{"compound": "molybdenum tungsten sulfide MoW3S8", "system": "2D sheet", "method": "PET-OMat-S+D3(BJ) (machine-learned potential)", "remark": "doubtful: the cell and its end members may not have kept one structure", "ΔE_mix vs. isostructural 2D MoS2 and 2D WS2 [meV atom⁻¹]": -0.531}
{"compound": "Mo3WS8", "system": "sheet", "method": "GGA-PBE", "remark": "doubtful: it includes the strain energy of another functional's geometry", "ΔE_mix vs. isostructural 2D MoS2 and 2D WS2 [meV atom⁻¹]": -2.192}